First-principles data

ZnNiP2S6 [P2_1/c] by r2SCAN+rVV10 → bulk modulus 49 GPa
Cu24PaAs7S32 [P-42m] by r2SCANh → volume 18.4 Å³/atom